{"compound": "monoclinic CaCuScSe3", "space_group": "P2_1/m, No. 11", "system": "n-type carriers", "method": "r2SCAN with spin–orbit coupling", "remark": "The undoped crystal's own electrons and holes change the coefficient by 10 μV/K or more up to 10¹⁸ per cm³ at 600 K and up to 10¹⁹ at 900 K, and the second set's often at heavier doping and lower temperature too. Those values hang on the gap, and on giving electrons and holes the same relaxation time. r2SCAN usually makes a gap too narrow. HSE06 gives these bands a gap of 1.21 eV", "Seebeck coefficient (1e+18 cm⁻³ doping, 900 K) [μV K⁻¹]": -138, "Seebeck coefficient (1e+19 cm⁻³ doping, 900 K) [μV K⁻¹]": -298, "Seebeck coefficient (1e+20 cm⁻³ doping, 900 K) [μV K⁻¹]": -206, "Seebeck coefficient (1e+21 cm⁻³ doping, 900 K) [μV K⁻¹]": -60}